rev-vdW-DF2 gives Ti(CH2)Cl3/γ-TiAl(110) (Al-terminated) a shortest bond from adsorbate Ti to surface Ti of 2.70 Å, a shortest bond from adsorbate Ti to surface Al of 2.77 Å, a shortest bond from adsorbate C to surface Al of 1.99 Å, a shortest bond from adsorbate C to surface Ti of 2.63 Å, a shortest bond from adsorbate Cl to surface Al of 2.30 Å and a Ti-C bond length within the adsorbate of 2.38 Å.
r2SCAN gives O interstitial in amorphous In-Ga-O (In:Ga = 1:1) (EF = E_CBM, μ = ½E(O2)) (remark: a learned potential made the glass; not checked against measurements, and a related check on crystals missed) a standard deviation over sites of the formation energy (charge 0) of 0.17 eV and a standard deviation over sites of the formation energy (charge -2) of 0.37 eV.
scalar-relativistic CCSD(T) gives an isolated system of one neutral sodium atom and one neutral ruthenium atom (state: lowest found, energy reference: free atoms) (remark: not checked against measurements) an interaction energy (2 Å apart) of 0.438 eV, an interaction energy (2.2 Å apart) of -0.540 eV and an interaction energy (2.4 Å apart) of -1.020 eV.
optB88-vdW//rev-vdW-DF2 gives an adlayer of dmbd on Ru(0001) (1.02 nm² cell, dmbd: 2,3-dimethylbutadiene) (remark: not checked against measurements; a forced packing, past saturation) a mean adsorption energy per adsorbate (negative if bound) (3.9 per nm²) of -0.69 eV.
HSE06 predicts that a vacancy of Si next to interstitial H in β-Si3N4 in P63/m (in its lowest form at each charge) (remark: not checked against measurements) has a change in formation energy at a hydrostatic volume change of -1.5% (charge -3, Fermi level at the valence band top) of 110 meV, a change in formation energy at a hydrostatic volume change of +1.5% (charge -3, Fermi level at the valence band top) of -134 meV, a change in formation energy at -2% biaxial strain in the (001) plane (charge -3, Fermi level at the valence band top) of 36 meV, a change in formation energy at +2% biaxial strain in the (001) plane (charge -3, Fermi level at the valence band top) of -249 meV, a change in formation energy at -1% strain under uniaxial stress along [100] in the most favourable orientation (charge -3, Fermi level at the valence band top) of -42 meV and a change in formation energy at +1% strain under uniaxial stress along [100] in the most favourable orientation (charge -3, Fermi level at the valence band top) of -58 meV.
CCSD(T)//ωB97X-D3(BJ) predicts that the removal of one fluorine atom from an isolated SnF3(OH) molecule to leave SnF2(OH) (remark: not checked against measurements) has a bond dissociation energy at 0 K of 4.76 eV.
LAK on r2SCAN geometries predicts that a Zn atom (bonded to 3 O; to 4 O without the defect; 1.54 Å from the defect) at an O vacancy (charge 0; the missing O was bonded to 4 Zn; nearest metals Zn at 1.5 Å, Zn at 1.9 Å, Zn at 2.2 Å, Zn at 2.3 Å and Zn at 3.3 Å) in amorphous In-Zn oxide (In:Zn = 1:3) (remark: such values missed their lab check; a learned potential made the glass; includes a lasting rearrangement of the glass) has a quadrupole coupling C_Q of ⁶⁷Zn of 18.3 MHz.
PBEsol with a finer k-mesh on r2SCAN+rVV10 geometries predicts that a shorted capacitor of polar (Pca21) Hf0.5Zr0.5O2 (001) between Re(0001) electrodes (8 cation planes thick, ordered alloy, hcp Re strained to fit the film, abrupt single-domain model, polarization counted from cubic fluorite) (remark: the same calculation in r2SCAN+rVV10 missed its lab check; the electrode is strained by up to 5.5%; includes any change in the interface's bonding) has a change in the electron barrier on polarization switching (pointing away from the electrode minus toward it) of -0.54 eV.
PBEsol predicts that the band of the rock of SiH3 bonded to Si (2 modes per cell) at the reacting site after the step Si2H6(g) → SiH3* + SiH3* (at neighbouring atoms of two dimers in one row (bare Si and bare Ge)) on Si (001) (2×1 phase, H-capped elsewhere) (in-plane cell area of 2.4 nm²) (remark: the product may have lower forms) has a harmonic wavenumber (intensity-weighted mean) of 488 cm-1.
r2SCAN+rVV10 predicts that a surface O atom (bonded to H and Si, and to Mg of the adsorbate; donating an H bond to Cl; level with the adsorbate-free surface's top heavy atom; one of 2 alike) beside the adsorbed product of the step Mg-O-H* + HfCl4 → Mg-O-HfCl3* + HCl (earlier: MgCp2 binds at O-H and loses Cp as CpH, then H2O replaces the grafted group's Cp with OH, releasing CpH) on α-cristobalite SiO2(101) with 4.9 single silanols per nm² (coverage 0.61 per nm²) (remark: the product may have lower forms) has a bond length O-H of 0.97 Å, a bond length O-Si of 1.65 Å, a bond length O-Mg (to the adsorbate) of 2.20 Å and a hydrogen-bond length from H to its acceptor (donated to Cl) of 2.45 Å.
r2SCAN + Landauer transport predicts that the MnP-type NiSi(010) / 28.1 O atoms per nm² / MnP-type NiSi(010) junction (listed from the bottom up, close-packed rows parallel) (remark: this method missed its lab check on sharp joins of pure metals; an idealized interface; tunneling, so only an order of magnitude; a lower structure may exist) has a specific resistance of 985 fΩ m², a mean electron reflection probability of 99.8 % and a Landauer conductance per area of 0.001014 ×10¹⁵ S/m².
PBE0-D3(BJ)/SMD//B3LYP-D4 gives the aqueous cleavage of the Si-Si bond of Si(SiH3)2(OH)-SiH3 (a cluster model of silicon) by water (helped by H3PO4) (3 further explicit waters, etchant at 1 mol/L, direct path with no adduct) (remark: this method missed its lab check) a Gibbs energy barrier at 25 °C (largest rise from the reactants or any minimum reached first) of 120.1 kJ/mol and a log10 of the Eyring rate per bond in s⁻¹ (25 °C, 1 mol/L of etchant) of -8.3.
HSE06-D3(BJ)//r2SCAN+rVV10 predicts that the ligand transfer F* + NbCl5 → Cl* + NbFCl4, which hands Cl to a top Ga atom (originally bonded to 3 F and 2 O) on fluorinated β-Ga2O3(010), with 11.6 F per nm² (1.37 nm² cell) (remark: r2SCAN+rVV10 missed its lab check on barriers; a higher saddle may lie on the way; a lower path may exist; the ligand ends on another atom; the surface is metastable, as it has a lower form) has an overall barrier (largest rise from any state to a later one, desorption included) of 1.39 eV.
RPBE//rev-vdW-DF2 predicts that direct dissociation of CF* to adsorbed C and adsorbed F over Cu(111) has an activation barrier from the adsorbed reactant of 1.86 eV.
PBE0-D3(BJ)//ωB97X-D3(BJ) predicts that the gas-phase ion-pair formation e⁻ + Ge2H6 → GeH2(GeH3)⁺ + H⁻ + e⁻ (remark: not checked against measurements) has a thermochemical threshold energy at 0 K of 10.23 eV.
scalar-relativistic CCSD(T) predicts that an isolated pair of neutral Ag and Ba atoms (lowest electronic state found, classical scattering by the repulsive part of the potential, by centre-of-mass energy) (remark: not checked against measurements; less sure, as one determinant describes the pair poorly) has a momentum-transfer cross section (at 100 eV) of 5.45 Å², a momentum-transfer cross section (at 300 eV) of 3.57 Å², a momentum-transfer cross section (at 1000 eV) of 2.06 Å² and a momentum-transfer cross section (at 3000 eV) of 1.11 Å².